First-principles data

| formula | space group | system | method | remark | result |
|---|---|---|---|---|---|
| cubic copper | Fm-3m | Ti_Cu + C_i defect complex, 108-site supercell, 1.93 Å apart, sharing 4 host neighbours, C beside 5 Cu | r²SCAN | - | shortest C-Cu distance 1.91 Å |
| cubic indium monophosphide | F-43m | under a constant hydrostatic pressure of 4 GPa, in tension along [100], other stresses relaxed, stress and strain counted from the hydrostatic state | r²SCAN | past the first instability in r2SCAN | lowest phonon frequency (over a small supercell's wavevectors without the translations, negative if imaginary, at 27.5% tensile strain) 1.53 THz; lowest phonon frequency (over a small supercell's wavevectors without the translations, negative if imaginary, at 30% tensile strain) 1.47 THz |
| Hf(NEtMe)4 adsorbed on bare Si(100), with buckled dimers (p(2×2)) | - | coverage 0.42 per nm², intact | r2SCAN+rVV10 | this method missed its lab check | adsorption energy (negative if bound) -4.14 eV |
| parallel-stacked BN bilayer with the top-layer anions directly above the bottom-layer cations | - | under a vertical pressure of 1 GPa, sites lettered from the bottom, anions in capitals | r2SCAN+rVV10 | not checked against measurements | valence band maximum relative to the vacuum above (at K) -5.959 eV; share of the valence band maximum on layer 1 from the bottom 100 %; share of the valence band maximum on layer 2 from the bottom 0.00 %; conduction band minimum relative to the vacuum above (at M) -0.884 eV; share of the conduction band minimum on layer 1 from the bottom 37 %; share of the conduction band minimum on layer 2 from the bottom 63 % |
| gas-phase ion-pair formation e⁻ + CuEt → Cu⁻ + C2H5⁺ + e⁻ | - | - | r2SCAN-D4//ωB97X-D3(BJ) | not checked against measurements | thermochemical threshold energy at 0 K 9.25 eV |
| tetragonal Al4Ca | I4/mmm | aluminum vacancy | PBEsol | the same calculation in r2SCAN missed its lab check on diffusion in compounds | migration barrier (in the basal plane) 0.09 eV; activation energy of diffusion, formation plus migration (in the basal plane, stoichiometric crystal at 300 °C) 0.59 eV; migration barrier (along c) 0.14 eV; activation energy of diffusion, formation plus migration (along c, stoichiometric crystal at 300 °C) 0.64 eV |
| elementary step ScBr3* + AlH2* → AlH2Br* + ScBr2* on Al/Sc-terminated Al3Sc(111) | - | - | rev-vdW-DF2 | this method puts whole depositions too far uphill | reaction energy (each species adsorbed separately) 1.09 eV |
| lone sodium adatom on suspended monolayer graphene with a subnanometre pore of one missing C6 ring, its 6 rim atoms replaced by nitrogen | - | - | RPBE on r2SCAN+rVV10 geometries | the same calculation in r2SCAN+rVV10 missed its lab check | binding energy (at its deepest site, against the free atom, positive if bound) 4.11 eV; energy relative to an adatom on the pristine sheet (at its deepest site) -3.67 eV |
| bare ruthenium(0001) | - | HfCl4 adsorbed on a full inhibitor layer of methanesulfonic acid (bound by MeSO3H → CH3SO3* + ½ H2; 5.7 per nm²), 1.57 nm² cell, gas at 10 Pa | transition-state theory on r2SCAN+rVV10 | not checked against measurements; with estimated vibrations | log10 of the equilibrium fractional coverage by the intact molecule, ignoring reactions (250 °C) 0.0 |
| pair of neutral Ba and Hf atoms in vacuum | - | lowest electronic state found, spin-unrestricted | scalar-relativistic LDA | unlike r2SCAN's | net number of unpaired spins (0.6 Å apart) 2; net number of unpaired spins (0.7 Å apart) 2; net number of unpaired spins (1.3 Å apart) 0.00; net number of unpaired spins (2 Å apart) 0.00; net number of unpaired spins (2.2 Å apart) 0.00; net number of unpaired spins (2.4 Å apart) 0.00 |
| non-crystalline InGaZnO4 | - | Ga atom (bonded to 4 O at 1.82 to 1.92 Å), defect-free, quenched sample 5 | HSE06 on r2SCAN geometries | such values missed their lab check; a learned potential made the glass | quadrupole coupling C_Q of ⁷¹Ga -20.1 MHz |
| Si dangling bond with three Si back-bonds in the near-interface region of Si(001) covered by Al2O3 | - | 0.5 Å into the Si from interface 2, the lower (001) face of Si against Al2O3, total charge 0, reaction: Si• + H2 → Si-H + H | r²SCAN | one path at one site in one model; the released atom ends up bonded, not free; the same calculation in HSE06 missed its lab check | energy of the initial state relative to the neutral dangling bond alone and H2 in the gas 0.10 eV; energy of the transition state relative to the neutral dangling bond alone and H2 in the gas 1.09 eV; energy of the final state relative to the neutral dangling bond alone and H2 in the gas 0.14 eV; reaction energy from separated reactants to separated products 1.18 eV |
| nitrogen incorporated in place of oxygen in an amorphous oxide of In, Ga and Zn in the atomic ratio 1:1:4 | - | at an O site originally bonded to Ga at 1.83 Å, Zn at 1.98 Å, In at 2.05 Å, Fermi level at the conduction band minimum, against ½N2 and ½O2 | HISS | a learned potential made the glass; not checked against measurements, and a related check on crystals missed; one site in one model | formation energy (charge +1) 5.97 eV; formation energy (charge -1) 4.25 eV |
| a-Si3N4 with an areal density of 4.3 per nm² for NH2 and 4.3 per nm² for NH | - | reaction N-H* + Ru(EtCp)(dmpd) → N-Ru(dmpd)* + EtCpH (Ru(EtCp)(dmpd) = (2,4-dimethylpentadienyl)(ethylcyclopentadienyl)ruthenium) at a full inhibitor layer of butanal (bound by butanal → C4H8O*; 0.9 per nm²), 1.16 nm² cell | r2SCAN+rVV10 | not checked against measurements; crowded by its periodic images; its edge-sharing tetrahedra may be unusually reactive; one patch of a glass that a learned potential made; the slab has a lower form | activation barrier (from the adsorbed state) 2.08 eV |
| cubic Nb3In | Pm-3n | r2SCAN structure | LAK | the lattice has imaginary phonons at 295 K in one or more functionals | mean Fermi velocity 2.95 ×10⁵ m/s |
| slab model of the monoclinic HfO2 (001) surface (P21/c, free-standing, 8 cation layers) | - | with 2 H2O taken up on each face per 26 Å² cell | r2SCAN+rVV10 | not checked against measurements; sensitive to the arrangement of H; the k-mesh can miss a band edge | electron affinity (from the bulk band edge, mean of both faces) 1.74 eV |